Calculated properties

detailed balance with unit sticking on r2SCAN+rVV10//rev-vdW-DF2 run on HCHO adsorbed on N/Ti-terminated TiN(100) (remark: the same calculation in rev-vdW-DF2 missed its lab check on binding energies) finished: log10 of the desorption rate constant in s⁻¹ (200 °C) = 0.1, log10 of the desorption rate constant in s⁻¹ (300 °C) = 3.0, log10 of the desorption rate constant in s⁻¹ (400 °C) = 5.1
ωB97M-V/SMD//B3LYP-D4 run on wet-etch reaction in which aqueous HF2⁻ breaks the Si-Si bond of silicon modeled as a SiHF2-SiH3 cluster, associative attack at 1 molar etchant, with 3 more water molecules included explicitly (remark: this method missed its lab check) finished: electronic energy of the reactant complex relative to the separated reactants = -36.2 kJ/mol, electronic energy of the first transition state relative to the separated reactants (Si-F forms) = -39.2 kJ/mol, electronic energy of the first intermediate relative to the separated reactants (adduct) = -71.5 kJ/mol, electronic energy of the second transition state relative to the separated reactants (Si-F forms and H transfer) = -38.8 kJ/mol, electronic energy of the second intermediate relative to the separated reactants (adduct) = -50.8 kJ/mol, electronic energy of the third transition state relative to the separated reactants (Si-Si breaks) = -14.5 kJ/mol
r2SCAN run on interstitial H near the interface of SiO2 on the polar faces of 4H-SiC, 4.1 Å into the amorphous SiO2 from interface 2, the C face, (000-1), of 4H-SiC against SiO2, bonded to 1 O at charge +1, bonded to 1 Si at charge -1 (remark: one site in one model; a metastable level in HSE06; the same calculation in HSE06 missed its lab check) finished: transition level above valence band of 4H-SiC (+1/0) = 2.53 eV, transition level above valence band of 4H-SiC (0/-1) = 1.71 eV
one-shot HSE06 on r2SCAN+rVV10 orbitals and geometries run on freestanding (111)-oriented cubic Fm-3m HfO2 thin film with a thickness of 5 cation layers, surface loading of 2 H2O for every 44 Å² of each face (remark: not checked against measurements; the film left that phase as it relaxed, and what it became depends on the search) finished: excess energy per surface area (mean of both faces, relative to the crystal and free H2O at 0 K) = -0.112 J/m², energy relative to the bulk monoclinic (P21/c) phase and free H2O at 0 K = 207.3 meV per cation